First-principles data

Crystal; Space group; Functional; Remark; Energy of mixing from K4Sb2O5 and K4Bi2O5 in the Amm2 structure [meV/atom]
K4BiSbO5; Amm2; optB88-vdW; doubtful: the cell and its end members may not have kept one structure; 16.61